TASK run on H_i near SiO₂ on polar-face 4H-SiC (model 3), 3.1 Å into the amorphous SiO₂ from interface 1, the Si face, (0001), of 4H-SiC against SiO₂, bonded to 1 O at charge +1, bonded to 1 Si at charge -1 (remark: one site in one model; its depth differs with its charge; the same calculation in HSE06 missed its lab check) finished: +1/-1 trap level above the valence band edge of 4H-SiC = 1.29 eV